Si, Ge–N complex (Ge$_{\mathrm{Si}}$–N$_{\mathrm{Si}}$), charge 0, spin 1/2, about C3v symmetry, nucleus: Si with 4 Si at 2.35 to 2.36 Å, 7.8 Å from the atom with the most spin, mean of 3 alike
functional: r2SCAN on HSE06 geometries
remark: sensitive to the k-mesh
∫(ρ↑ − ρ↓) dV over the atom's Voronoi cell: 0.004 electrons

β-Si$_{3}$N$_{4}$, Ga-on-Si substitution (Ga$_{\mathrm{Si}}$), charge 0, spin 1/2, about Cs symmetry, nucleus: Si with 4 N at 1.72 to 1.77 Å, 1.77 Å from the atom with the most spin, mean of 2 alike
functional: r2SCAN on HSE06 geometries
∫(ρ↑ − ρ↓) dV over the atom's Voronoi cell: -0.001 electrons

monoclinic HfO2 in P21/c, F on O's site next to interstitial H, charge -1, spin 1/2, on the O site with 3 Hf at a mean 2.08 Å, about C1 symmetry, nucleus: Hf with 7 O at 2.05 to 2.26 Å, 3.41 Å from the atom with the most spin
functional: HSE06
remark: this charge is never the stable one
∫(ρ↑ − ρ↓) dV over the atom's Voronoi cell: 0.015 electrons
N$_{s}$↑ − N$_{s}$↓ in the atom's PAW sphere: 0.001 electrons
integrated d spin density inside the atomic PAW sphere: 0.014 electrons

α-quartz SiO$_{2}$, P-on-O substitution (P$_{\mathrm{O}}$), charge 0, spin 1/2, about C1 symmetry, nucleus: Si with 3 O at 1.61 to 1.62 Å and 1 P at 2.17 Å, 2.17 Å from the atom with the most spin, mean of 2 alike
functional: r2SCAN on HSE06 geometries
∫(ρ↑ − ρ↓) dV over the atom's Voronoi cell: 0.018 electrons

4H-SiC in P6$_{3}$mc, hexagonal, O–vacancy complex (O$_{\mathrm{C}}$–V$_{\mathrm{C}}$), 4H polytype, charge +1, spin 1/2, on the hexagonal site of C and the quasi-cubic site of C, about Cs symmetry, nucleus: C with 4 Si at 1.87 to 1.90 Å, 1.87 Å from the atom with the most spin, mean of 2 alike
functional: r2SCAN on HSE06 geometries
∫(ρ↑ − ρ↓) dV over the atom's Voronoi cell: 0.054 electrons

zinc-blende Si$_{0.5}$Ge$_{0.5}$, Cu-on-Si substitution (Cu$_{\mathrm{Si}}$), an ordered alloy, charge -2, spin 1/2, about Cs symmetry, nucleus: Ge with 1 Cu at 2.32 Å and 3 Si at 2.37 to 2.42 Å, 3.72 Å from the atom with the most spin, mean of 2 alike
functional: PBEsol on HSE06 geometries
∫(ρ↑ − ρ↓) dV over the atom's Voronoi cell: 0.053 electrons